Computed values

Task: estimate the r2SCAN+SOC result for Na at the W position in hexagonal WAl5 (P6322) (substituted fraction x = 1/8).
Answer: N(E) within ~0.4 eV of EF 0.240 states/eV per atom